DFT results

When Pb2STe [R-3m] is calculated with M06-SX, the calculated direct band gap is 0.980 eV.
We ran r2SCAN on Nb<sub>3</sub>Al<sub>2</sub> [P4/mbm, No. 127] and found that its C33 is 261.0 GPa, its C44 is 124.9 GPa, its ν<sub>H</sub> is 0.240, its longitudinal sound speed in the polycrystalline material is 6.864 km s⁻¹, its transverse wave speed c<sub>T</sub> in a polycrystalline solid is 4.014 km s⁻¹ and its θ<sub>D</sub> from the mean sound velocity is 514.3 K.
We ran HSE06 on Cd<sub>5</sub>ZnS<sub>5</sub>Se [P3m1, No. 156] and found that its calculated band gap is 2.17 eV.
We ran TASK on Mg<sub>2</sub>Ga<sub>2</sub>Se<sub>5</sub> [P-3m1, No. 164] and found that its hole eff. mass (directional harmonic avg.) is 0.768 m_e.
When Ga<sub>2</sub>Al<sub>2</sub>PAs<sub>3</sub> [Fmm2, No. 42] is calculated with r2SCAN, the mean atomic volume is 22.2 Å3/atom.
When YPdCd<sub>4</sub> [F-43m, No. 216] is calculated with PET-MAD-S 1.6 (machine-learned potential), the formation energy is -0.21 eV per atom.
We ran LDA on Mo<sub>2</sub>CSi [Imm2, No. 44] (remark: doubtful: the cells may differ in a second way, such as a distortion that only some of them made, so their differences needn't come from the stated change) and found that its density of states within about 0.2 eV of the Fermi energy is 0.531 states/eV per atom and its average v<sub>F</sub> is 3.947 10⁵ m/s.
We ran AM05 on Ti<sub>2</sub>ZnN MAX phase ([1-100] axis strained uniaxially by +2.4%) and found that its mean atomic volume is 13.0 Å3/atom.
When Ca<sub>2</sub>Cu<sub>3</sub>Sn [R-3m, No. 166] is calculated with SevenNet-l3i5 (machine-learned potential), the mean atomic volume is 19.6 Å3/atom.
We ran TASK on As2Se3 [C2/m] (-1.5% uniaxial strain along [010]) and found that its calculated direct band gap is 1.200 eV. Experimentally, unstrained As2Se3 (phase not stated) has a smallest direct gap of 2.0 eV (single crystal, 300 K, optical absorption).
We ran HSE06+D3(BJ) on ordered InTe<sub>0.5</sub>Se<sub>0.5</sub> [P1, No. 1] (remark: doubtful: it relaxed to a cell whose proportions differ from the given one's by over 8%) and found that its mean atomic volume is 27.4 Å3/atom.
We ran SCAN on Au<sub>4</sub>AgIn [C2/m, No. 12] ([001] axis strained uniaxially by +0.8%) and found that its calculated band gap is 0.00 eV.
When PtPdAgGa [P4mm] is calculated with PBEsol, the density of states within about 0.2 eV of the Fermi energy is 0.264 states/eV per atom, the average v<sub>F</sub> is 9.236 10⁵ m/s, the Hill-averaged shear modulus G<sub>H</sub> is 55.46 GPa, the E<sub>Hill</sub> is 150.4 GPa, the C11 is 252.9 GPa and the C12 is 120.8 GPa.
When Zr<sub>6</sub>AuGa [Pm-3, No. 200] is calculated with rSCAN, the calculated band gap is 0.00 eV.
We ran AM05 on rock-salt tantalum(IV) carbide [Fm-3m, No. 225] and found that its density of states within about 0.2 eV of the Fermi energy is 0.304 states/eV per atom and its average v<sub>F</sub> is 9.740 10⁵ m/s.
When Rb<sub>2</sub>PbCd<sub>2</sub>S<sub>4</sub> [C2/m, No. 12] is calculated with PET-MAD-S 1.6 (machine-learned potential), the K<sub>0</sub> is 29 GPa.
We ran HSE06+D3(BJ) on tin sesquiselenide [C2/m, No. 12] and found that its calculated band gap is 0.00 eV.
When Zr<sub>2</sub>AgAuZn<sub>2</sub> [P-6m2, No. 187] (external pressure of 7.5 GPa) is calculated with HSE06 (remark: without LO-TO splitting), the highest-frequency Γ mode without LO–TO splitting is 251 cm^-1.
When hcp elemental cadmium [P6<sub>3</sub>/mmc, No. 194] is calculated with PBEsol, the volumetric mass density is 8.885 g/cm^3, the ⟨d<sub>NN</sub>⟩ is 2.971 Å, the cell parameter a is 2.971 Å and the mean Cd-site bond distance (CN = 12) is 3.105 Å. Experiment gives it a density of 8.65 g/cm³ (hexagonal, 298 K) and a = 2.979, c = 5.617 Å (293 K).
When 1T-niobium(IV) telluride is calculated with r²SCAN+SOC, the density of states within about 0.2 eV of the Fermi energy is 0.663 states/eV per atom.
We ran PBEsol on ReCrB2 [Amm2] (remark: without LO-TO splitting) and found that its highest-frequency Γ mode without LO–TO splitting is 767 cm^-1.
When NaIrF<sub>6</sub> [R-3m, No. 166] is calculated with r2SCAN, the frequency of the lowest Γ-point optical mode (negative values denote imaginary frequencies) is -161.3 cm^-1.
We ran PBEsol on Ti<sub>3</sub>InN [Cmmm, No. 65] and found that its formation energy is -0.97 eV per atom.
When Hf<sub>2</sub>TaNbGe<sub>2</sub> [Immm, No. 71] is calculated with HSE06, the formation energy is -0.70 eV per atom.